Simulation summary

Crystal	Space group	Case	Functional	Remark	Result
InBi	P63mc	(11-20) surface, 4.7 Å film	HSE	-	electron affinity 3.23 eV
hcp Cd	-	neutral interstitial C atom (C_i), 36-atom cell	r²SCAN	-	largest displacement of a host atom 0.219 Å
Ga3BNP3	Cm	-	GGA-PBEsol	-	formation energy -0.31 eV per atom
TiIrGe	P-62m	-	r²SCAN	-	formation energy -0.78 eV per atom
CaGe2O5	P-1	H dopant on an O site (H_O) (site 1 of 5), 1 in 20	GAM	-	calculated largest eigenvalue gap in the neighborhood of the Fermi level 2.255 eV; calculated energy gap between occupied and unoccupied states 0.119 eV
Sc2AlN3	-	thin film exposing the (100) face, about 11 Å thick ({211} on the underlying cubic axes), with In for the outermost Sc	r²SCAN	-	electronic DOS in a window of about ±0.2 eV centered on the Fermi energy 0.429 states/eV per atom
Sr4BiTe2Br (100)	I4/mmm	13.2 Å film	r²SCAN	-	VBM depth below vacuum 3.78 eV
Al5B20C2N23	P1	middle pair	HSE	-	calculated largest eigenvalue gap in the neighborhood of the Fermi level 2.385 eV; calculated energy gap between occupied and unoccupied states 1.357 eV
Ag4In (0001)	R-3m	11.7 Å film	GGA-PBEsol	-	WF 4.56 eV
CsCu5Se3 (100)	Pmma	5.0 Å film	r²SCAN	-	electron affinity 3.44 eV
Mo2CoAl9	P1	neutral antisite Al on the Mo sublattice (Al_Mo) (next to 9 Al and 3 Co), 36-atom cell	HISS	-	electronic DOS in a window of about ±0.4 eV centered on the Fermi energy 0.136 states/eV per atom; near-EF spin polarization 10.70 %; net spin magnetisation per cell 4.916 μ_B; largest atomic spin magnetic moment 1.759 μ_B
YSc2GaC	P4/mmm	-	optB86b-vdW	-	atomic volume 19.3 A^3/atom
RhNiP (10-10)	P-62m	10.2 Å film	optB88-vdW	doubtful: it includes the strain energy of another functional's geometry	surface energy per unit area 1.64 J/m²
CaScBi2	R-3m	(11-20) surface, 12.7 Å film	GGA-PBEsol	-	electronic DOS in a window of about ±0.2 eV centered on the Fermi energy 0.448 states/eV per atom
MnAlSi (110)	I4mm	8.5 Å film	GGA-PBEsol	-	largest atomic spin magnetic moment 1.884 μ_B
Ba2AuP	Fm-3m	-	r²SCAN	-	me* 0.17 m_0
RuCoNi2	R-3m	-	optB86b-vdW	-	net spin moment 0.61 μ_B/atom
V2GaC	P63/mmc	Hf substituting for Ga, 1 in 8	GGA-PBEsol	-	electronic DOS in a window of about ±0.4 eV centered on the Fermi energy 0.587 states/eV per atom
Sc4Sb3Se	Cmmm	neutral Sb-on-Sc antisite (next to 4 Sb and 2 Se), 32-atom cell, from the pure elements	r²SCAN	-	ΔEf 3.55 eV
Ir3Zn2 (10-11)	R-3m	4.7 Å film	optB88-vdW	-	WF 5.13 eV
GeTe	P212121	two-dimensional crystal, 2 layers	HSE03	-	VBM depth below vacuum 5.01 eV
Cs2AgCl3	Pnma	neutral Cl vacancy (site 1 of 3), 48-atom cell	GGA-PBEsol	-	net spin magnetisation per cell 1 μ_B; largest atomic spin magnetic moment 0.187 μ_B
In5P4As (11-20)	R-3m	7.7 Å film	HSE	-	calculated VBM–CBM gap 0.00 eV
MoOI2Cl2	P1	-	r2SCAN+rVV10	-	atomic volume 26.7 A^3/atom